gaseous CoCp(NH3), name: ammine(cyclopentadienyl)cobalt by ωB97M-V//ωB97X-D3(BJ) (remark: a structure keeps a stray imaginary mode; the ion is at best metastable) => Co(4s) character of the attached electron's orbital after anion fragmentation 77 %, contribution from outside the free atoms' occupied shells to the added electron's orbital in the fragmented anion 20 %, √⟨r²⟩ for the orbital holding the added electron in the fragmented anion 2.3 Å